Simulation summary

When ErLuTe2 (R-3m) is calculated with DFT (PBEsol) (remark: 4f moments left out), the magnetic moment is 0.0 Bohr magnetons per atom.